Simulation summary

The reaction N-H* + N-InMe2* → (N)2InMe* + CH4 (later ligand exchange; following N-H* + InMe3 → N-InMe2* + CH4; the grafted In is bonded to one N and two NH2 of the surface) on β-Si3N4(0001) with 6.0 NH2 and 6.0 NH per nm² (1.50 nm² cell) was studied in rev-vdW-DF2//r2SCAN+rVV10 (remark: r2SCAN+rVV10 missed its lab check on barriers), where its Ea equals 1.22 eV and its reverse barrier from the adsorbed products equals 1.64 eV. The reaction SiH2Cl2(g) + NH2* → NH(SiH2Cl)* + HCl(g) (exchange with a surface group; the two bonds swap partners) at a surface In atom on H-precovered InN(0001), reaction site excepted (H on three top atoms in four, a neighbouring In bears H, 1.30 nm² cell) was studied in r2SCAN+rVV10 (remark: not checked against measurements; a higher saddle may lie on the way; the saddle may be that of another motion; the surface rearranged as it relaxed), where its forward barrier from an intermediate state equals 2.03 eV, its apparent activation energy (TS relative to the separated reactants) equals -0.10 eV, its Ea,rev (from an intermediate) equals 2.00 eV and its overall barrier height, largest energy difference between any state and a later, higher one, counting desorption equals 2.16 eV. The etch step (*Si)(*SiH)SiF2 + HF(g) + HF(g) → (*Si)SiF3 + *SiH2 + HF(g) (HF breaking the Si-Si chain bond, with a second HF as the proton's relay; once the site has reacted with 1 HF) on slab of Si(110) whose top-layer atoms are each capped with one H (1.25 nm² cell) was studied in RPBE//r2SCAN+rVV10 (remark: r2SCAN+rVV10 missed its lab check on barriers; a lower path may exist; other bonds change too), where its intrinsic activation barrier (referenced to the adsorbed reactants) equals 1.83 eV, its E(TS) − E(separated reactants) equals 1.56 eV and its reverse barrier from the adsorbed products equals 1.80 eV. The reaction O-ZrI3* + NH3 → O-ZrI2(NH2)* + HI (co-reactant's ligand exchange; following O-H* + ZrI4 → O-ZrI3* + HI; the grafted Zr is bonded to one O and one OH of the surface) on (101) surface of α-cristobalite SiO2 with 4.9 Q³ silanols per nm² (1.63 nm² cell) was studied in r2SCAN+rVV10 (remark: this method missed its lab check on barriers), where its transition-state energy above the adsorbed reactants equals 1.84 eV, its ΔE‡ relative to separated reactants equals 0.65 eV, its reverse barrier from the adsorbed products equals 0.29 eV and its largest energy rise from any state to any later state along the reaction coordinate, including product desorption equals 2.12 eV. Within r2SCAN+rVV10, the reaction N2H4 → NHNH2* + H* (dissociative adsorption) on pristine Ti(0001) surface (1.19 nm² cell) (remark: this method missed its lab check on barriers; may bind too weakly, as it quenches the slab's magnetism in r2SCAN+rVV10; r2SCAN+rVV10's magnetism here may be an artefact) is found to have a transition-state energy relative to the adsorbed state of 0.19 eV. The reaction GaCl3(g) → GaCl2* + Cl* (dissociative adsorption; GaCl2 goes to the N rest atom and Cl to the Al adatom) at an adatom and the nearest rest atom (bare Al and bare N) on Al-adatom-stabilized clean AlN(000-1)-(2×2) surface (1.00 nm² cell) was studied in HSE06-D3(BJ)//r2SCAN+rVV10 (remark: r2SCAN+rVV10 missed its lab check on barriers; its electronic state is in doubt), where its transition-state energy relative to the adsorbed state equals 1.00 eV and its apparent activation energy (TS relative to the separated reactants) equals -4.68 eV. Within rev-vdW-DF2//r2SCAN+rVV10, the etch step CH3F(g) → CH3 (on 1 O) + F (on 1 Al) (CH3F breaking its C-F bond) on Al2O3(1-102) (α phase, clean surface) (1.22 nm² cell) (remark: not checked against measurements) is found to have an intrinsic activation barrier (referenced to the adsorbed reactants) of 1.54 eV, an E(TS) − E(separated reactants) of 0.77 eV and a ΔE‡_rev of 2.32 eV. The reaction MoO2Cl* → MoO2* + Cl* (further dissociation; following MoO2Cl2 → MoO2Cl* + Cl*; the grafted Mo is bonded to one N and one Ta of the surface) on bare cubic TaN(100), distorted (1.54 nm² cell) was studied in RPBE//r2SCAN+rVV10 (remark: not checked against measurements; a higher saddle may lie on the way; its electronic state is in doubt; other bonds change too; the forward barrier counts from a state in which a bond has already changed; the ideal slab's distortion is peculiar to this cell; the saddle covers only a later part of the step; the saddle may be that of another motion; the starting surface has a lower form), where its Ea (relative to the path's starting point) equals 0.04 eV. The reaction Te-O + H2O → Te-OH + H-O of one molecule with one Te-O bond in amorphous phase of TeO2 (at the bond with the lowest transition state found) was studied in PBE0-D3(BJ) on r2SCAN+rVV10 geometries (remark: barely checked against measurements; a learned potential made the glass; probably about 0.2 eV too low, to judge by coupled cluster on molecules; the molecule may have easier ways to react; a higher saddle may lie on the way; includes the molecule's move from another atom, where it may react more easily), where its ETS − E(lowest state of the molecule beside the bond) equals 0.67 eV. Within rev-vdW-DF2//r2SCAN+rVV10, the etch step (*C)3Si• + C2F6(g) → (*C)3SiF + CF3(CF2)(g) (the dangling bond taking F from C2F6) on 4H-SiC(0001), with one H on each top Si atom (0.98 nm² cell) (remark: r2SCAN+rVV10 missed its lab check on barriers; on the hexagonally stacked one of this polytype's two terraces; semilocal DFT tends to lower or remove radicals' barriers) is found to have an intrinsic activation barrier (referenced to the adsorbed reactants) of 0.72 eV, an E(TS) − E(separated reactants) of 0.53 eV, a reverse barrier from the adsorbed products of 1.93 eV and an overall activation barrier including desorption (largest uphill energy difference from any state to a later one) of 0.72 eV. Within rev-vdW-DF2//r2SCAN+rVV10, the reaction H2S(g) → SH* + H* (dissociative adsorption) at neighbouring atoms of two dimers in one row (bare Ge and bare Ge) on 2×1 reconstruction of the clean Ge(001) surface (2.56 nm² cell) (remark: r2SCAN+rVV10 missed its lab check on barriers) is found to have a transition-state energy relative to the adsorbed state of 0.26 eV, an apparent activation energy (TS relative to the separated reactants) of -0.41 eV and a backward reaction barrier of 0.78 eV. Within ωB97M-V//r2SCAN+rVV10, the etch step HF(g) → F (on 1 In) + H (on 1 O) (HF splitting its H-F bond, starting over In and O) on In2O3(111) (bixbyite, Ia-3, fluorinated surface, 10.1 F/nm²) (1.78 nm² cell) (remark: not checked against measurements; a higher saddle may lie on the way; the surface has many forms, and lower ones may exist) is found to have a ΔE‡ relative to the adsorbed state of 0.65 eV, an energy of the transition state relative to the isolated reactants of -0.36 eV and a backward reaction barrier of 0.18 eV. Within HSE06-D3(BJ)//r2SCAN+rVV10, the ligand transfer F* + Ga(NMe2)3 → NMe2* + GaF(NMe2)2, which hands NMe2 to a top Zn atom (originally bonded to 4 F and 1 O) on (10-10) surface of fluorinated wurtzite-type ZnO, 11.9 F atoms/nm² (1.34 nm² cell) (remark: r2SCAN+rVV10 missed its lab check on barriers; a higher saddle may lie on the way; its electronic state is in doubt; the path was followed in a higher electronic state; the surface is metastable, as it has a lower form) is found to have a ΔE‡ relative to the adsorbed state of 1.75 eV, an energy of the transition state relative to the isolated reactants of -0.40 eV and a reverse barrier from the adsorbed products of 0.54 eV. Within HSE06-D3(BJ)//r2SCAN+rVV10 with a ωB97M-V cluster correction, the reaction CH3* + H* → CH4(g) (recombinative desorption) at facing atoms of two dimer rows (Si-CH3 and Ge-H) on otherwise H-terminated Si(001)-(2×1) (2.36 nm² cell) (remark: r2SCAN+rVV10 missed its lab check on barriers) is found to have an Ea of 3.38 eV. The reaction GaMe3 → GaMe2* + Me* (dissociative adsorption) on pristine Ta(110) surface (1.23 nm² cell) was studied in rev-vdW-DF2//r2SCAN+rVV10 (remark: r2SCAN+rVV10 missed its lab check on barriers), where its transition-state energy relative to the adsorbed state equals 0.09 eV, its apparent activation energy (TS relative to the separated reactants) equals -1.62 eV and its backward reaction barrier equals 1.05 eV. Within RPBE//r2SCAN+rVV10, the etch step COF2(g) → COF (on 1 P) + F (on 1 In) (COF2 breaking its C-F bond) on InP(110) at zero adsorbate coverage (1.47 nm² cell) (remark: not checked against measurements; the path starts from an adduct; the saddle covers only a later part of the step) is found to have a ΔE‡ relative to the adsorbed state of 0.03 eV, an energy of the transition state relative to the isolated reactants of 0.11 eV and a maximum energy climb along the reaction path, from any state to a later one of 0.11 eV. Within r2SCAN+rVV10, the ligand transfer F* + Sn(acac)2 → acac* + SnF(acac), which hands acac to a top Hf atom (originally bonded to 6 F) on HfF4(100) slab (1.52 nm² cell) (remark: this method missed its lab check on barriers; a lower path may exist; no saddle was found) is found to have a ΔE‡ relative to the adsorbed state of 0.64 eV. Within r2SCAN on r2SCAN+rVV10 geometries, the reaction Si-O + NH3 → Si-NH2 + H-O of one molecule with one Si-O bond in amorphous ZrSiO4 (at one 1.64 Å bond picked for a low transition state, with the attacked Si bonded to 4 O, and the leaving O to 1 Si and 2 Zr at angles of 100° and 137° to the bond) (remark: barely checked against measurements; a learned potential made the glass; other bonds change too; probably about 0.2 eV too low, to judge by coupled cluster on molecules; the search is unsure in glasses with a metal; includes the molecule's move from another atom, where it may react more easily) is found to have an ETS − E(lowest state of the molecule beside the bond) of 1.20 eV. Within rev-vdW-DF2 on r2SCAN+rVV10 geometries, the reaction Si-Si + H2S → Si-SH + H-Si of one molecule with one Si-Si bond in hydrogenated a-Si containing 10 atomic percent hydrogen (represented by H12Si108) (at one 2.41 Å bond picked as typical, with the attacked Si bonded to 4 Si, and the leaving Si to 4 Si at angles of 90°, 107° and 118° to the bond) (remark: barely checked against measurements; a learned potential made the glass; probably about 0.2 eV too low, to judge by coupled cluster on molecules) is found to have an ETS − E(lowest state of the molecule beside the bond) of 1.23 eV. Within r2SCAN+rVV10, the etch step CH3F(g) → CH3 (on 1 Au) + F (on 2 Au) (CH3F breaking its C-F bond) on pristine Au(111) surface (1.16 nm² cell) (remark: not checked against measurements; a structure isn't fully relaxed) is found to have a ΔE‡ relative to the adsorbed state of 2.09 eV, an energy of the transition state relative to the isolated reactants of 1.84 eV, a backward reaction barrier of 1.36 eV and a maximum energy climb along the reaction path, from any state to a later one of 2.09 eV. The reaction SiH3* → SiH2* + H* (decomposition of an adsorbed fragment; the group's H moves to a surface C atom that is bonded to its site) at the two atoms of one dimer (C-SiH3 and bare C) on otherwise H-covered diamond(001)-2×1 (1.01 nm² cell) was studied in ωB97M-V//r2SCAN+rVV10 (remark: r2SCAN+rVV10 missed its lab check on barriers), where its activation energy Ea equals 1.08 eV and its backward reaction barrier equals 1.65 eV. The etch step *HfF4 + *O + HF(g) + HF(g) → *HfF4-F + *O-H + HF(g) (HF splitting its H-F bond over HfF4 and O, with a second HF as the proton's relay) on fluorinated (-111)-oriented slab of monoclinic HfO2 with 18.3 × 10¹⁴ fluorine atoms per cm² (at a site where one Hf atom starts bonded to O at 1.96, O at 1.98, O at 2.22, F at 2.01, F at 2.05, F at 2.14, F at 2.34 Å, 1.31 nm² cell) was studied in RPBE//r2SCAN+rVV10 (remark: not checked against measurements; the surface is metastable, as it has a lower form), where its ΔE‡ relative to the adsorbed state equals 1.54 eV and its energy of the transition state relative to the isolated reactants equals 1.35 eV. Within PBE0-D3(BJ) on r2SCAN+rVV10 geometries, the reaction In-O + H2 → In-H + H-O of one molecule with one In-O bond in amorphous phase of InGaZnO4 (at one 2.09 Å bond picked for a low transition state, with the attacked In bonded to 5 O, and the leaving O to 1 Zn and 2 In at angles of 93° and 132° to the bond) (remark: barely checked against measurements; a learned potential made the glass; other bonds change too; probably about 0.2 eV too low, to judge by coupled cluster on molecules; the search is unsure in glasses with a metal; reducing the cations instead may be far more favourable) is found to have an ETS − E(lowest state of the molecule beside the bond) of 0.24 eV. Within HSE06-D3(BJ)//r2SCAN+rVV10, the reaction SiHCl3(g) → SiCl3* + H* (dissociative adsorption; SiCl3 goes to the Sn atom and H to the Ge atom) at the two atoms of one dimer (bare Ge and bare Sn) on otherwise H-terminated Ge(001)-(2×1) (2.56 nm² cell) (remark: r2SCAN+rVV10 missed its lab check on barriers) is found to have a transition-state energy relative to the adsorbed state of 0.89 eV, an apparent activation energy (TS relative to the separated reactants) of 0.26 eV, a backward reaction barrier of 2.00 eV and an overall barrier height, largest energy difference between any state and a later, higher one of 0.89 eV. Within HSE06-D3(BJ)//r2SCAN+rVV10, the reaction O-H* + TiCl4 → O-TiCl3* + HCl (first ligand exchange) on hydroxylated m-ZrO2(-111) (2.3 terminal OH, 2.3 bridging OH and 2.3 H2O nm⁻²) (1.33 nm² cell) (remark: r2SCAN+rVV10 missed its lab check on barriers; a lower path may exist; other bonds change too) is found to have a transition-state energy above the adsorbed reactants of 0.91 eV, a ΔE‡ relative to separated reactants of -1.54 eV, an Ea,rev from an intermediate of 1.01 eV and a largest energy rise from any state to any later state along the reaction coordinate, including product desorption of 0.94 eV. Within rev-vdW-DF2//r2SCAN+rVV10, the reaction TiCl4 → TiCl3* + Cl* (dissociative adsorption) on monolayer MoS2, with one top S in 16 missing (1.40 nm² cell) (remark: r2SCAN+rVV10 missed its lab check on barriers; a spin crossing wasn't calculated; its electronic state is in doubt; the saddle may be that of another motion) is found to have a transition-state energy relative to the adsorbed state of 0.89 eV, an apparent activation energy (TS relative to the separated reactants) of 0.45 eV, a backward reaction barrier of 0.01 eV and an overall barrier height, largest energy difference between any state and a later, higher one of 0.89 eV. The reaction O-H* + ZnEt2 → O-ZnEt* + C2H6 (first ligand exchange) on TiN(111), with a full layer of O in the places of the next N, and H on one O in three (0.93 nm² cell) was studied in r2SCAN+rVV10 (remark: this method missed its lab check on barriers), where its transition-state energy relative to the adsorbed state equals 0.13 eV, its apparent activation energy (TS relative to the separated reactants) equals -0.66 eV, its reverse barrier from the adsorbed products equals 1.50 eV and its overall barrier height, largest energy difference between any state and a later, higher one, counting desorption equals 0.33 eV. Within HSE06-D3(BJ)//r2SCAN+rVV10, the ligand transfer F* + BCl3 → Cl* + BFCl2, which hands Cl to the added Zn atom (originally bonded to 5 F) on (110) surface of ZnF2 with one extra ZnF2 unit (1.65 nm² cell) (remark: r2SCAN+rVV10 missed its lab check on barriers) is found to have a ΔE‡ relative to the adsorbed state of 0.18 eV, an energy of the transition state relative to the isolated reactants of -1.36 eV and a reverse barrier from the adsorbed products of 0.12 eV. The reaction BCl3 → BCl2* + Cl* (dissociative adsorption) on pristine Al(111) surface (1.10 nm² cell) was studied in rev-vdW-DF2//r2SCAN+rVV10 (remark: r2SCAN+rVV10 missed its lab check on barriers), where its transition-state energy relative to the adsorbed state equals 0.06 eV, its apparent activation energy (TS relative to the separated reactants) equals -0.55 eV, its backward reaction barrier equals 0.11 eV and its overall barrier height, largest energy difference between any state and a later, higher one equals 0.06 eV. Within r2SCAN on r2SCAN+rVV10 geometries, the reaction Si-Si + HBr → Si-Br + H-Si of one molecule with one Si-Si bond in hydrogenated amorphous silicon-carbon alloy (a-SiC:H) with 42 at.% H (model composition Si40C44H60) (at the bond with the lowest transition state found) (remark: barely checked against measurements; the glass is a bond-switching model; probably about 0.2 eV too low, to judge by coupled cluster on molecules) is found to have an ETS − E(lowest state of the molecule beside the bond) of 0.87 eV. The reaction Al-O + H2 → Al-H + H-O of one molecule with one Al-O bond in amorphous phase of LaAlO3 (at one 1.81 Å bond picked as typical, with the attacked Al bonded to 5 O, and the leaving O to 2 Al and 1 La at angles of 114° and 125° to the bond) was studied in PBE0-D3(BJ) on r2SCAN+rVV10 geometries (remark: barely checked against measurements; a learned potential made the glass; other bonds change too; probably about 0.2 eV too low, to judge by coupled cluster on molecules; the search is unsure in glasses with a metal; includes the molecule's move from another atom, where it may react more easily; the attacked bond doesn't fully break), where its ETS − E(lowest state of the molecule beside the bond) equals 1.40 eV. The reaction H2O → OH* + H* (dissociative adsorption) on RuO2(110) surface, no adsorbates or surface termination groups (1.18 nm² cell) was studied in r2SCAN+rVV10 (remark: this method missed its lab check on barriers; r2SCAN+rVV10's magnetism here may be an artefact), where its transition-state energy relative to the adsorbed state equals 0.12 eV, its apparent activation energy (TS relative to the separated reactants) equals -1.30 eV and its backward reaction barrier equals 0.25 eV.